Relaxed structures from a DFT study of these cases:
- an O vacancy with added H near the interface of orthorhombic HfO2(100) on amorphous SiO2
- an O vacancy near the interface of orthorhombic HfO2(100) on amorphous SiO2

They can include metastable forms and reference structures, such as a clean host or a free molecule. Learned potentials proposed many of the starting structures, and made any amorphous part.

A periodic cell (HHf50O173Si37, charge +3), relaxed in HSE06:
261
Lattice="11.2608 0 0 0.0512 11.2991 0 0 0 25.829" pbc="T T T"
O 6.718 1.056 0.145
O 2.861 5.998 0.129
O 11.159 10.215 0.051
O 4.938 7.64 0.197
O 9.269 1.879 0.299
O 0.33 6.734 0.312
O 7.236 8.828 0.269
O 2.445 10.9 0.393
O 4.857 4.113 0.452
Hf 2.414 1.813 0.928
Hf 9.079 4.082 0.933
Hf 1.084 4.927 0.912
Hf 3.539 9.251 1.024
Hf 4.607 5.87 1.239
Hf 11.244 8.544 1.167
Hf 6.8 10.665 1.244
Hf 5.891 2.757 1.349
Hf 10.424 0.582 1.429
Hf 8.19 7.35 1.379
O 4.224 1.576 1.807
O 8.753 10.682 1.77
O 10.867 3.684 1.86
O 6.54 6.156 1.879
O 1.846 8.409 1.891
O 7.678 3.297 2.428
O 2.022 3.367 2.444
O 5.312 10.048 2.405
O 0.934 1.071 2.483
O 9.881 7.878 2.54
O 8.852 5.562 2.577
O 4.155 7.864 2.619
O 6.477 0.99 2.729
O 3.243 5.548 2.652
O 10.994 10.161 2.684
O 0.727 6.101 2.957
O 7.477 8.605 2.994
O 9.774 1.595 3.135
O 5.306 3.924 3.075
O 3.007 10.668 3.077
Hf 4.587 0.49 3.584
Hf 0.266 2.809 3.592
Hf 7.023 5.061 3.612
Hf 2.412 7.275 3.569
Hf 9.228 9.631 3.68
Hf 5.622 8.541 3.925
Hf 7.928 1.774 4.002
Hf 3.424 4.023 3.981
Hf 10.261 6.251 3.983
Hf 1.249 10.814 3.978
O 3.476 1.928 4.507
O 10.307 4.191 4.543
O 5.807 6.476 4.487
O 1.248 8.722 4.513
O 8.075 11.026 4.553
O 9.538 8.044 5.035
O 5.044 10.292 5.023
O 0.502 1.27 5.093
O 7.292 3.523 5.065
O 2.741 5.776 5.106
O 1.665 3.515 5.216
O 8.425 5.778 5.197
O 3.926 8.028 5.228
O 6.152 1.265 5.315
O 10.66 10.315 5.279
O 4.663 4.222 5.729
O 0.146 6.472 5.746
O 6.921 8.771 5.683
O 9.126 1.977 5.802
O 2.421 11.021 5.766
Hf 9.077 4.037 6.242
Hf 4.564 6.29 6.209
Hf 0.074 8.563 6.228
Hf 6.828 10.815 6.241
Hf 2.285 1.771 6.253
Hf 8.078 7.371 6.532
Hf 10.33 0.585 6.62
Hf 5.858 2.843 6.61
Hf 1.359 5.085 6.612
Hf 3.619 9.603 6.565
O 6.39 6.196 7.125
O 1.914 8.442 7.112
O 4.106 1.74 7.209
O 10.884 3.921 7.217
O 8.633 10.772 7.218
O 9.84 7.92 7.62
O 5.366 10.181 7.63
O 0.832 1.115 7.743
O 7.623 3.4 7.722
O 3.155 5.6 7.671
O 8.745 5.633 7.804
O 4.265 7.917 7.839
O 11.018 10.145 7.85
O 6.509 1.112 7.95
O 1.982 3.349 7.888
O 7.488 8.506 8.335
O 5.284 3.909 8.416
O 0.772 6.212 8.367
O 3.026 10.729 8.383
O 9.738 1.687 8.514
Hf 2.505 7.384 8.804
Hf 9.196 9.645 8.837
Hf 4.695 0.586 8.854
Hf 0.167 2.839 8.914
Hf 6.927 5.194 8.868
Hf 10.144 6.348 9.105
Hf 3.461 4.003 9.209
Hf 5.67 8.618 9.245
Hf 1.207 10.805 9.215
Hf 7.861 1.933 9.302
O 5.645 6.538 9.704
O 1.272 8.746 9.651
O 10.339 4.323 9.865
O 3.502 1.881 9.963
O 8.297 11.207 10.106
O 2.738 5.765 10.191
O 9.568 8.064 10.176
O 5.101 10.389 10.205
O 7.279 3.702 10.386
O 8.379 5.939 10.378
O 10.674 10.266 10.382
O 0.449 1.244 10.483
O 6.127 1.44 10.548
O 1.659 3.464 10.489
O 3.851 8.112 10.572
O 6.971 8.935 10.929
O 4.594 4.251 11.036
O 11.268 6.5 11.021
O 2.308 10.863 11.145
O 9.052 2.228 11.198
Hf 0.124 8.511 11.323
Hf 4.445 6.332 11.435
Hf 9.849 0.434 11.515
Hf 2.279 1.582 11.487
Hf 9.015 4.29 11.491
Hf 1.28 5.118 11.543
Hf 6.551 10.928 11.553
Hf 8.199 7.583 11.823
Hf 5.952 3.052 12.05
O 6.371 6.344 12.141
Hf 3.317 9.416 12.31
O 10.903 3.971 12.434
O 1.713 8.296 12.364
O 9.831 8.624 12.729
O 8.274 11.078 12.683
O 2.693 5.888 12.777
O 3.456 1.085 13.002
O 8.838 5.874 12.967
O 5.115 10.375 13.023
O 6.06 1.257 13.056
O 1.934 3.312 13.241
O 7.531 3.85 13.162
O 4.565 7.61 13.198
O 10.773 10.974 13.155
O 4.633 3.455 13.513
O 7.244 8.265 13.511
Si 6.089 7.183 13.57
H 8.223 11.089 13.647
Si 4.773 0.525 13.774
Si 0.41 3.773 13.839
Si 10.282 9.641 13.97
Si 7.873 5.179 14.125
O 2.795 9.799 14.203
Si 3.288 3.48 14.34
O 0.712 5.321 14.256
Si 2.227 6.017 14.378
O 6.527 5.99 14.606
O 11.059 2.59 14.657
O 0.278 8.942 14.656
O 3.121 4.902 15.095
O 9.107 9.761 15.083
O 2.261 7.383 15.153
Si 1.82 8.957 15.156
O 4.792 0.679 15.387
O 2.911 2.356 15.427
O 8.796 4.998 15.423
O 0.386 0.329 15.947
Si 11.044 1.805 16.094
O 9.451 7.426 16.319
Si 4.125 1.829 16.371
O 9.484 1.672 16.458
O 5.063 3.154 16.502
Si 9.126 9.008 16.561
Si 9.406 5.852 16.693
O 1.73 9.515 16.678
O 10.82 5.137 17.037
O 0.578 2.754 17.124
Si 0.528 10.504 17.14
O 7.488 3.111 17.271
O 10.371 9.715 17.328
O 7.705 9.172 17.35
Si 6.031 3.599 17.729
Si 8.707 2.212 17.774
O 3.671 1.397 17.856
Si 11.096 3.875 18.041
O 8.592 5.628 18.039
O 6.071 5.172 18.118
O 0.77 0.06 18.475
O 8.152 0.953 18.588
O 9.757 3.136 18.594
Si 7.022 8.936 18.842
O 5.559 2.744 19.007
Si 7.308 5.84 18.971
O 5.414 9.061 19.136
O 7.285 7.409 19.243
Si 4.252 1.855 19.33
O 0.745 4.309 19.267
O 1.297 6.873 19.639
O 7.746 9.979 19.831
Si 8.432 0.104 19.931
O 0.572 9.343 19.958
Si 0.325 10.919 19.957
O 4.706 0.546 20.122
O 10.04 11.2 20.136
Si 1.188 5.415 20.33
O 3.295 2.673 20.36
O 7.464 5.085 20.381
O 3.069 8.713 20.409
Si 1.537 8.21 20.521
Si 4.673 8.784 20.575
O 2.643 5.1 20.918
O 1.032 0.415 21.116
O 7.938 0.963 21.175
O 5.094 4.351 21.185
O 5.19 7.431 21.304
Si 3.582 3.907 21.407
O 0.18 5.493 21.6
Si 4.7 0.178 21.703
Si 6.594 4.634 21.666
O 5.074 9.909 21.673
O 1.005 7.931 22.032
O 7.24 3.29 22.259
O 3.283 0.43 22.377
Si 7.236 1.694 22.39
Si 1.71 0.638 22.543
O 5.753 1.079 22.53
O 6.5 5.783 22.805
Si 0.424 6.599 22.764
Si 5.464 7.025 22.844
O 3.383 3.658 23.004
O 1.403 2.108 23.149
O 4.085 6.698 23.616
O 10.336 6.712 23.643
O 8.093 1.401 23.744
O 6.174 8.222 23.706
O 1.243 10.864 23.657
O 1.595 6.217 23.801
Si 2.53 2.828 24.098
Si 2.807 6.936 24.6
O 3.333 1.733 24.959
O 2.636 8.456 25.14
Si 7.908 1.897 25.237
Si 10.139 6.399 25.228
Si 5.876 8.671 25.2
Si 1.144 11.05 25.233
O 1.879 3.548 25.47
O 10.632 4.748 25.499
O 7.413 3.39 25.625
O 5.201 10.086 25.615
O 0.591 1.212 25.779
O 8.6 5.855 25.804
O 9.639 7.945 25.825

A periodic cell (HHf50O173Si37, charge +2, net moment 1 μB), relaxed in HSE06:
261
Lattice="11.2608 0 0 0.0512 11.2991 0 0 0 25.829" pbc="T T T"
O 11.152 10.23 0.039
O 6.706 1.081 0.133
O 2.845 6.02 0.135
O 4.922 7.666 0.214
O 9.266 1.904 0.289
O 0.322 6.76 0.301
O 7.227 8.852 0.267
O 4.861 4.15 0.414
O 2.435 10.926 0.382
Hf 2.396 1.836 0.926
Hf 9.068 4.106 0.926
Hf 1.075 4.954 0.918
Hf 3.535 9.294 1.055
Hf 4.601 5.886 1.246
Hf 11.238 8.567 1.165
Hf 6.797 10.693 1.239
Hf 5.878 2.791 1.327
Hf 10.418 0.606 1.419
Hf 8.183 7.378 1.381
O 4.216 1.61 1.782
O 10.857 3.709 1.843
O 8.748 10.708 1.75
O 6.533 6.192 1.869
O 1.839 8.436 1.884
O 7.663 3.327 2.401
O 2.01 3.396 2.426
O 5.309 10.068 2.392
O 0.932 1.096 2.452
O 9.875 7.906 2.534
O 3.218 5.575 2.638
O 8.842 5.593 2.571
O 4.141 7.893 2.634
O 6.464 1.021 2.707
O 10.988 10.19 2.672
O 0.715 6.13 2.937
O 5.291 3.982 3.033
O 7.473 8.636 2.986
O 3.009 10.693 3.032
O 9.766 1.627 3.107
Hf 4.588 0.52 3.573
Hf 0.258 2.839 3.585
Hf 7.018 5.096 3.609
Hf 2.401 7.302 3.575
Hf 9.224 9.661 3.68
Hf 5.621 8.568 3.931
Hf 7.921 1.809 3.984
Hf 3.417 4.059 3.977
Hf 10.255 6.283 3.985
Hf 1.252 10.839 3.963
O 3.481 1.967 4.468
O 10.303 4.228 4.519
O 5.806 6.508 4.477
O 1.25 8.755 4.502
O 8.068 11.063 4.52
O 0.505 1.292 5.034
O 7.281 3.557 5.035
O 9.531 8.078 5.027
O 5.042 10.326 5.005
O 2.74 5.809 5.089
O 1.664 3.547 5.2
O 8.425 5.812 5.198
O 3.93 8.06 5.241
O 6.147 1.301 5.286
O 10.674 10.339 5.264
O 4.658 4.259 5.709
O 0.161 6.518 5.721
O 6.918 8.806 5.67
O 2.443 11.055 5.728
O 9.126 2.022 5.754
Hf 2.294 1.801 6.235
Hf 9.07 4.071 6.24
Hf 4.56 6.322 6.219
Hf 0.069 8.598 6.232
Hf 6.822 10.857 6.236
Hf 8.076 7.415 6.541
Hf 10.319 0.625 6.587
Hf 5.848 2.87 6.604
Hf 1.361 5.124 6.609
Hf 3.629 9.648 6.574
O 6.386 6.237 7.121
O 1.909 8.511 7.115
O 8.638 10.791 7.148
O 4.101 1.78 7.193
O 10.883 3.99 7.182
O 0.832 1.147 7.628
O 3.147 5.65 7.649
O 9.845 7.948 7.599
O 5.376 10.219 7.621
O 7.609 3.446 7.688
O 8.738 5.669 7.813
O 6.488 1.173 7.914
O 1.983 3.391 7.873
O 4.263 7.965 7.852
O 10.983 10.201 7.869
O 0.774 6.264 8.348
O 7.486 8.546 8.325
O 9.738 1.765 8.414
O 5.281 3.952 8.409
O 3.044 10.78 8.377
Hf 2.509 7.418 8.801
Hf 4.71 0.627 8.898
Hf 0.186 2.859 8.874
Hf 6.918 5.228 8.868
Hf 9.153 9.734 8.86
Hf 10.145 6.421 9.09
Hf 3.471 3.975 9.236
Hf 1.208 10.84 9.171
Hf 7.88 1.94 9.27
Hf 5.675 8.682 9.263
O 1.254 8.774 9.636
O 5.645 6.582 9.712
O 10.438 4.395 9.89
O 8.199 11.246 9.872
O 3.51 1.927 9.956
O 0.547 1.252 10.209
O 2.746 5.782 10.17
O 9.56 8.138 10.163
O 5.158 10.441 10.214
O 7.311 3.741 10.375
O 8.405 5.973 10.374
O 1.659 3.468 10.492
O 10.678 10.358 10.483
O 6.176 1.488 10.566
O 3.84 8.156 10.595
O 6.983 8.938 10.932
O 4.61 4.281 11.043
O 11.249 6.574 10.995
O 9.141 2.278 11.103
O 2.28 10.87 11.153
Hf 0.129 8.575 11.306
Hf 4.432 6.354 11.43
Hf 2.197 1.582 11.544
Hf 9.044 4.321 11.471
Hf 1.224 5.142 11.454
Hf 6.73 10.96 11.606
Hf 10.017 0.586 11.651
Hf 8.19 7.594 11.807
Hf 5.983 3.053 12.026
O 6.37 6.328 12.13
Hf 3.318 9.483 12.316
O 1.695 8.372 12.377
O 10.924 4.074 12.497
O 8.488 11.082 12.463
O 9.833 8.604 12.748
O 2.565 5.912 12.764
O 3.467 1.041 13.001
O 8.849 5.887 12.975
O 5.151 10.362 13.036
O 6.107 1.258 13.055
O 7.582 3.837 13.149
O 4.556 7.559 13.223
O 1.972 3.32 13.267
O 4.67 3.407 13.504
O 7.24 8.238 13.507
O 10.793 10.907 13.469
Si 6.091 7.149 13.566
Si 4.817 0.522 13.754
Si 0.457 3.766 13.87
Si 7.899 5.164 14.121
Si 10.156 9.463 14.086
H 0.203 11.27 14.073
O 2.715 9.813 14.226
Si 3.331 3.492 14.329
Si 2.223 5.994 14.396
O 0.748 5.24 14.482
O 6.546 5.959 14.602
O 11.075 2.573 14.675
O 0.211 8.845 14.753
O 3.247 4.943 15.039
O 2.27 7.365 15.177
Si 1.788 8.916 15.175
O 9 9.596 15.175
O 4.806 0.689 15.376
O 2.938 2.399 15.449
O 8.797 4.981 15.446
O 0.379 0.311 15.924
Si 11.051 1.808 16.112
Si 4.15 1.828 16.365
O 9.5 1.653 16.487
O 5.103 3.139 16.537
O 9.472 7.362 16.457
Si 9.1 8.93 16.667
O 1.703 9.5 16.699
Si 9.397 5.778 16.753
O 10.799 5.059 17.111
Si 0.501 10.487 17.148
O 0.599 2.709 17.167
O 7.516 3.077 17.343
O 10.345 9.713 17.362
O 7.693 9.107 17.458
Si 8.722 2.15 17.817
Si 6.052 3.562 17.779
O 3.683 1.386 17.851
Si 11.1 3.804 18.102
O 8.579 5.555 18.099
O 6.07 5.129 18.197
O 0.704 0.094 18.46
O 8.177 0.862 18.594
O 9.78 3.04 18.666
Si 7.01 8.879 18.936
O 5.581 2.686 19.044
Si 7.313 5.789 19.045
O 5.4 8.998 19.184
Si 4.25 1.823 19.334
O 0.748 4.243 19.326
O 7.298 7.357 19.341
O 1.25 6.834 19.635
O 0.621 9.344 19.881
O 7.707 9.945 19.925
Si 8.426 0.057 19.97
Si 0.316 10.909 19.951
O 4.671 0.501 20.127
O 10.027 11.111 20.198
O 3.301 2.663 20.358
Si 1.182 5.386 20.354
O 3.054 8.628 20.427
O 7.487 5.035 20.453
Si 1.508 8.179 20.5
Si 4.648 8.728 20.614
O 2.656 5.102 20.908
O 1.032 0.409 21.1
O 7.949 0.986 21.169
O 5.097 4.34 21.197
O 5.195 7.391 21.341
Si 3.583 3.9 21.404
O 0.188 5.469 21.632
Si 4.675 0.145 21.711
Si 6.585 4.606 21.722
O 5.015 9.87 21.703
O 0.923 7.946 21.996
O 7.201 3.257 22.326
O 3.268 0.442 22.383
Si 7.23 1.66 22.409
Si 1.694 0.649 22.537
O 5.759 1.017 22.526
Si 0.4 6.612 22.768
O 6.488 5.755 22.859
Si 5.462 7.005 22.889
O 3.366 3.662 22.998
O 1.383 2.124 23.128
O 4.078 6.697 23.646
O 10.31 6.725 23.638
O 1.223 10.875 23.645
O 6.172 8.215 23.726
O 8.097 1.361 23.752
O 1.589 6.274 23.792
Si 2.505 2.841 24.094
Si 2.795 6.97 24.62
O 3.308 1.744 24.945
O 2.633 8.491 25.143
Si 7.907 1.91 25.232
Si 10.125 6.422 25.229
Si 5.861 8.688 25.214
Si 1.135 11.067 25.225
O 1.861 3.571 25.458
O 10.623 4.776 25.49
O 7.414 3.408 25.592
O 5.192 10.11 25.607
O 0.578 1.232 25.754
O 8.588 5.88 25.8
O 9.63 7.969 25.819

A periodic cell (HHf50O173Si37, charge +1), relaxed in HSE06:
261
Lattice="11.2608 0 0 0.0512 11.2991 0 0 0 25.829" pbc="T T T"
O 11.157 10.231 0.038
O 6.711 1.088 0.136
O 2.864 6.018 0.142
O 4.932 7.66 0.222
O 9.271 1.914 0.292
O 0.335 6.767 0.31
O 7.236 8.855 0.27
O 4.869 4.158 0.415
O 2.44 10.924 0.384
Hf 2.398 1.84 0.938
Hf 9.074 4.118 0.94
Hf 1.087 4.961 0.933
Hf 3.542 9.296 1.066
Hf 11.246 8.575 1.177
Hf 6.801 10.698 1.245
Hf 5.882 2.8 1.337
Hf 4.611 5.885 1.27
Hf 10.421 0.614 1.424
Hf 8.191 7.385 1.393
O 8.752 10.716 1.75
O 4.22 1.62 1.785
O 10.862 3.719 1.848
O 6.544 6.2 1.875
O 1.848 8.44 1.888
O 7.665 3.337 2.409
O 2.012 3.403 2.43
O 5.313 10.072 2.396
O 0.935 1.105 2.45
O 9.881 7.916 2.544
O 3.208 5.581 2.644
O 8.848 5.602 2.58
O 4.145 7.897 2.645
O 6.464 1.031 2.707
O 10.993 10.198 2.668
O 0.715 6.141 2.946
O 5.29 4.008 3.029
O 7.476 8.642 2.99
O 3.014 10.703 3.027
O 9.767 1.637 3.107
Hf 4.593 0.528 3.583
Hf 0.259 2.852 3.597
Hf 7.023 5.109 3.627
Hf 2.405 7.309 3.593
Hf 9.229 9.671 3.691
Hf 5.628 8.572 3.949
Hf 7.921 1.82 3.995
Hf 3.418 4.073 3.995
Hf 10.26 6.293 4.005
Hf 1.259 10.849 3.966
O 3.485 1.98 4.466
O 10.306 4.239 4.526
O 5.808 6.516 4.485
O 1.254 8.768 4.506
O 8.061 11.073 4.514
O 0.511 1.301 5.025
O 7.277 3.57 5.043
O 9.53 8.091 5.039
O 5.042 10.333 5.009
O 2.739 5.82 5.098
O 1.666 3.558 5.209
O 8.43 5.821 5.211
O 10.671 10.355 5.239
O 6.144 1.313 5.286
O 3.934 8.067 5.255
O 9.127 2.038 5.748
O 4.655 4.268 5.717
O 0.166 6.532 5.731
O 6.918 8.811 5.679
O 2.45 11.065 5.725
Hf 2.299 1.812 6.246
Hf 0.065 8.62 6.239
Hf 6.815 10.87 6.247
Hf 9.07 4.086 6.265
Hf 4.551 6.332 6.252
Hf 10.321 0.638 6.578
Hf 5.849 2.881 6.622
Hf 1.359 5.137 6.635
Hf 8.069 7.419 6.57
Hf 3.633 9.656 6.594
O 6.387 6.231 7.13
O 1.906 8.531 7.127
O 8.637 10.806 7.129
O 4.1 1.789 7.202
O 10.884 3.992 7.19
O 0.828 1.162 7.605
O 9.844 7.965 7.616
O 5.382 10.227 7.631
O 7.615 3.45 7.695
O 3.139 5.665 7.658
O 8.749 5.684 7.838
O 10.991 10.204 7.804
O 6.486 1.186 7.906
O 1.984 3.397 7.888
O 4.25 7.974 7.875
O 7.475 8.533 8.337
O 9.741 1.762 8.406
O 5.279 3.956 8.419
O 0.767 6.276 8.359
O 3.051 10.793 8.372
Hf 2.48 7.448 8.841
Hf 9.154 9.743 8.848
Hf 4.72 0.634 8.917
Hf 0.192 2.866 8.889
Hf 6.927 5.226 8.892
Hf 10.147 6.485 9.146
Hf 1.202 10.833 9.137
Hf 7.893 1.912 9.286
Hf 3.471 3.972 9.272
Hf 5.669 8.672 9.303
O 1.2 8.79 9.646
O 5.654 6.576 9.73
O 8.105 11.202 9.833
O 10.5 4.439 9.931
O 3.52 1.926 9.988
O 0.585 1.254 10.166
O 2.746 5.789 10.171
O 9.521 8.191 10.206
O 5.13 10.443 10.231
O 10.614 10.421 10.342
O 7.324 3.717 10.377
O 8.421 5.951 10.385
O 1.657 3.473 10.507
O 6.171 1.48 10.563
O 3.851 8.16 10.604
O 11.25 6.674 10.992
O 6.944 8.904 10.987
O 9.195 2.25 11.08
O 4.608 4.276 11.056
O 2.194 10.859 11.128
Hf 1.157 5.192 11.406
Hf 0.085 8.736 11.408
Hf 9.058 4.274 11.477
Hf 4.407 6.348 11.457
Hf 2.158 1.578 11.556
Hf 6.735 10.931 11.613
Hf 10.092 0.528 11.697
Hf 8.17 7.532 11.845
Hf 5.975 3.019 12.025
O 6.354 6.244 12.145
O 1.735 8.349 12.315
Hf 3.281 9.54 12.308
H 0.389 1.457 12.532
O 10.947 4.107 12.518
O 8.489 11.134 12.455
O 2.504 5.873 12.764
O 9.82 8.271 12.838
O 3.444 0.882 12.961
O 6.081 1.211 13.041
O 8.813 5.78 12.973
O 10.963 10.407 12.977
O 5.188 10.287 13.053
O 7.582 3.728 13.167
O 1.973 3.258 13.297
O 4.543 7.434 13.276
O 4.637 3.295 13.487
Si 6.077 7.034 13.601
O 7.22 8.13 13.566
Si 4.812 0.448 13.746
Si 0.47 3.751 13.886
Si 10.268 9.339 14.003
Si 7.893 5.06 14.131
O 2.755 9.751 14.237
Si 3.321 3.447 14.335
Si 2.242 5.96 14.408
O 0.783 5.191 14.559
O 6.531 5.828 14.62
O 11.028 2.59 14.688
O 0.256 8.717 14.795
O 3.296 4.91 15.013
O 9.119 9.622 15.099
O 2.332 7.319 15.21
Si 1.824 8.866 15.19
O 4.796 0.644 15.368
O 8.817 4.927 15.446
O 2.932 2.362 15.465
O 0.369 0.288 15.927
Si 11.042 1.774 16.092
Si 4.152 1.785 16.358
O 9.447 7.352 16.408
O 9.492 1.623 16.496
O 5.11 3.096 16.519
Si 9.135 8.941 16.59
Si 9.404 5.772 16.725
O 1.734 9.485 16.703
O 10.809 5.074 17.119
Si 0.518 10.469 17.125
O 0.581 2.69 17.157
O 7.517 3.074 17.332
O 7.715 9.135 17.387
O 10.366 9.681 17.357
Si 8.724 2.15 17.812
Si 6.049 3.55 17.754
O 3.697 1.358 17.855
Si 11.103 3.799 18.085
O 8.576 5.545 18.068
O 6.059 5.122 18.159
O 0.744 0.05 18.459
O 8.156 0.887 18.616
O 9.776 3.049 18.659
Si 7.034 8.892 18.865
O 5.576 2.698 19.037
Si 7.304 5.791 18.995
O 5.426 9.027 19.161
Si 4.257 1.819 19.33
O 0.748 4.242 19.317
O 7.287 7.362 19.26
O 1.274 6.835 19.642
O 0.615 9.331 19.936
O 7.752 9.923 19.878
Si 0.335 10.901 19.945
Si 8.44 0.048 19.961
O 4.694 0.508 20.133
O 10.047 11.139 20.177
Si 1.185 5.38 20.347
O 3.304 2.651 20.359
O 7.47 5.062 20.419
O 3.083 8.641 20.412
Si 1.54 8.176 20.511
Si 4.682 8.745 20.594
O 2.655 5.087 20.91
O 1.043 0.41 21.099
O 7.948 0.923 21.198
O 5.096 4.335 21.193
O 5.22 7.406 21.33
Si 3.584 3.888 21.405
O 0.195 5.47 21.631
Si 4.689 0.152 21.715
Si 6.589 4.611 21.693
O 5.048 9.88 21.694
O 0.99 7.925 22.018
O 7.228 3.257 22.269
O 3.276 0.427 22.384
Si 7.238 1.661 22.404
Si 1.702 0.645 22.537
O 5.756 1.041 22.536
O 6.496 5.752 22.84
Si 0.429 6.6 22.778
Si 5.473 7.009 22.878
O 3.375 3.654 23
O 1.394 2.121 23.128
O 4.087 6.7 23.633
O 10.338 6.732 23.645
O 1.228 10.876 23.648
O 6.183 8.209 23.732
O 8.099 1.389 23.755
O 1.606 6.243 23.81
Si 2.511 2.839 24.101
Si 2.813 6.963 24.625
O 3.311 1.741 24.951
O 2.648 8.484 25.143
Si 7.91 1.923 25.24
Si 10.14 6.428 25.238
Si 5.869 8.684 25.221
Si 1.14 11.069 25.229
O 1.868 3.572 25.464
O 10.633 4.783 25.5
O 7.418 3.42 25.602
O 5.199 10.107 25.608
O 0.582 1.234 25.754
O 8.599 5.888 25.805
O 9.641 7.973 25.826
